Simulation summary

r²SCAN+rVV10 predicts that layered hexagonal GaN (layers constrained to be planar) with 16.7% of the cations replaced by Sc atoms that fill adjacent basal planes one after another (variable-cell relaxation to zero stress, Ga$_{40}$Sc$_8$N$_{48}$ supercell) has an effective coordination number of Ga of 4.1, a mean bond length of Ga of 1.998 Å, an effective coordination number of Sc of 4.2, a mean bond length of Sc of 2.060 Å, an effective coordination number of N of 4.1 and a mean bond length of N of 2.006 Å.
ωB97X-D3(BJ) gives gaseous ZnH(NHtBu)⁺ (doublet, cation of: (tert-butylamido)hydridozinc) a Hirshfeld charge on the Zn atom of 0.60 e, a Hirshfeld charge on the lone H on the central Zn of -0.09 e, a Hirshfeld charge on the tert-butylamido ligand of 0.49 e, a Hirshfeld spin population on the Zn atom of 0.05, a Hirshfeld spin population on the lone H on the central Zn of -0.01 and a Hirshfeld spin population on the tert-butylamido ligand of 0.96.
ωB97M-V//ωB97X-D3(BJ) predicts that gaseous Mo(NtBu) (name: (tert-butylimido)molybdenum) (remark: not checked against measurements) has an anion vertical detachment energy of 0.96 eV.
transition-state theory with Eckart tunneling on ωB97M-V//ωB97X-D3(BJ) predicts that gas-phase ligand exchange between MoOCl$_3$ and SiH$_2$I$_2$ to form MoOCl$_2$I and SiH$_2$ClI (remark: not checked against measurements) has a log10 of the rate constant in cm³ molecule⁻¹ s⁻¹ (100 °C, high-pressure limit) of -20.2, a log10 of the rate constant in cm³ molecule⁻¹ s⁻¹ (200 °C, high-pressure limit) of -19.4, a log10 of the rate constant in cm³ molecule⁻¹ s⁻¹ (300 °C, high-pressure limit) of -18.8 and a log10 of the rate constant in cm³ molecule⁻¹ s⁻¹ (400 °C, high-pressure limit) of -18.3.
ωB97M-V//PBE0-D3(BJ) gives the gas-phase reaction cyclo[CH(CH3)CH2CH2CH2CH2] → cyclo[C(CH3)CH2CH2CH2CH] + H2 (remark: not checked against measurements) a reaction enthalpy at 298 K of 107.6 kJ/mol.
transition-state theory on ωB97M-V//r²SCAN+rVV10 predicts that tetrakis(ethylmethylamido)hafnium adsorbed on a full inhibitor layer of acetic acid (bound by AcOH + NH2* → C2H3O2* + NH3; 4.3 per nm²) on amorphous Si$_3$N$_4$ surface with 4.3 NH$_2$ nm⁻² and 4.3 NH nm⁻² (1.16 nm² supercell) (remark: not checked against measurements; crowded by its periodic images; one patch of a glass that a learned potential made; the slab has a lower form; with estimated vibrations) has a Arrhenius activation energy of molecular desorption (250 °C) of 1.01 eV, a log10 of the rate constant of molecular desorption in s⁻¹ (150 °C) of 8.4, a log10 of the rate constant of molecular desorption in s⁻¹ (250 °C) of 10.7 and a log10 of the rate constant of molecular desorption in s⁻¹ (350 °C) of 12.3.
r2SCAN meta-GGA gives a Ga atom (with a share of the trapped electrons; neighbours O at 1.82, 1.86 and 1.91 Å; nearest metal In at 2.71 Å; 1.48 Å from the defect) at an O vacancy (charge 0; the missing O was bonded to 1 In, 1 Ga and 2 Zn; nearest metals Ga at 1.5 Å, In at 2.0 Å, Zn at 2.1 Å, Zn at 2.8 Å and Zn at 2.9 Å) in amorphous In-Ga-Zn oxide (In:Ga:Zn = 5:1:6) (remark: a learned potential made the glass) a gain of s electrons in the atom's sphere (relative to the same atom without the defect) of 0.07.
B2GP-PLYP-D3(BJ)//ωB97X-D3(BJ) predicts that the gas-phase dissociative ionization e⁻ + AlMe(NEt2) → AlMe + NEt2⁺ (rearranged) + 2 e⁻ (remark: not checked against measurements) has a thermochemical threshold energy at 0 K of 7.46 eV.
r²SCAN+rVV10 gives the reaction RuO4 → RuO3* + O* at a full inhibitor layer of butanethiol (bound by BuSH → C4H9S* + ½ H2; 5.7 per nm²) on bare Ru(0001) (1.57 nm² cell) (remark: not checked against measurements; from a constrained structure, not a true saddle; the inhibitors move aside, over an unknown barrier; the top may be a constrained point on the way into the layer) a transition-state energy (relative to the separated reactants) of 0.16 eV and a shift of the transition-state energy by the inhibitor (inhibited less uninhibited surface, each at its best site) of 5.42 eV.
r²SCAN+rVV10 predicts that cation-deficient wurtzite GaN with 2.08% of cation sites vacant to compensate Si on 6.25% of cation sites (zero stress, single Ga$_{44}$Si$_3$N$_{48}$ SQS, homogeneous polarization switching via the nonpolar h-BN-like phase) (remark: this method missed its lab check; real films switch at far lower fields) has an intrinsic coercive field from the path's steepest slope (forward) of 40.4 MV/cm and an intrinsic coercive field from the path's steepest slope (backward) of 40.4 MV/cm.
ωB97X-D3(BJ) predicts that gaseous Ge(SH)⁻ (triplet, anion of: (sulfanyl)germanium) has a Hirshfeld charge on the Ge atom of -0.60 e, a Hirshfeld charge on the sulfanyl ligand of -0.40 e, a Hirshfeld spin population on the Ge atom of 1.82 and a Hirshfeld spin population on the sulfanyl ligand of 0.18.
LDA on r²SCAN+rVV10 geometries gives a free-standing (100) slab of nonpolar orthorhombic (Pbcn) Hf$_{0.5}$Zr$_{0.5}$O$_2$ with 8 cation layers (clean slab, Hf and Zr on alternating planes, indexed to a 4.9 × 5.7 × 5.2 Å bulk cell) (remark: not checked against measurements) a surface energy (mean of both faces) of 2.06 J/m2, an energy relative to the bulk monoclinic (P21/c) phase of 670.8 meV per cation, an energy of the crystal that it was cut from relative to the bulk monoclinic (P21/c) phase of 194.4 meV per cation and a magnitude of the difference between its faces' vacuum levels of 0.00 eV.
transition-state theory on ωB97M-V//r²SCAN+rVV10 predicts that the reaction [C4H9S]* + MoO2Cl2 → Cl* + [C4H9S]MoO2Cl at a full inhibitor layer of butanethiol (bound by BuSH + OH* → C4H9S* + H2O; 2.7 per nm²), less one molecule per cell, on amorphous TiO$_2$ with 4.1 OH/nm² (1.46 nm² supercell, gas pressure 10 Pa) (remark: not checked against measurements; no saddle was found; one patch of a glass that a learned potential made; the adsorbed product is only the whole precursor, with a bridging ligand; the products lie above the transition state; with estimated vibrations) has a log10 of the net rate per site in s⁻¹, ignoring competing reactions (250 °C) of 4.1, a log10 of the net rate per site in s⁻¹, ignoring competing reactions (400 °C) of 4.1 and a log10 of the net rate per site in s⁻¹, ignoring competing reactions (550 °C) of 4.1.
harmonic transition-state theory on optB88-vdW//rev-vdW-DF2 predicts that the reaction acac* → CH3C(O)CC(CH3)O* + H* on Al/Rh-terminated RhAl(110) (acac: acetylacetonate) (remark: the same calculation in rev-vdW-DF2 missed its lab check on barriers) has a log10 of the forward rate constant in s⁻¹ (200 °C) of 10.2, a log10 of the forward rate constant in s⁻¹ (300 °C) of 10.9, a log10 of the forward rate constant in s⁻¹ (400 °C) of 11.4 and a log10 of the backward rate constant in s⁻¹ (300 °C, per site at unit coverages) of 7.6.
RPBE on rescaled r²SCAN geometries gives (111) cleavage of nickel silicide (NiSi$_2$) (#225) (CaF2-type, interlayer spacing 1.55 Å at the cut, Si termination on both faces) (remark: not checked against measurements) a relaxed work of separation (both faces together, in the 1×1 cell) of 1.809 J/m², a rigid work of separation (both faces together, unrelaxed) of 1.913 J/m² and a peak traction (in rigid separation, estimated at r2SCAN's peak opening) of 20.1 GPa.
binary-encounter-Bethe (BEB) theory on Hartree-Fock orbitals with an ωB97M-V threshold predicts that gaseous LaCl2(SMe) (name: dichloro(methanethiolato)lanthanum) (remark: not checked against measurements; Hartree-Fock's electronic state may differ from DFT's) has a peak total electron-impact ionization cross section of 17.8 Å² and an electron energy at the peak of the ionization cross section of 67 eV.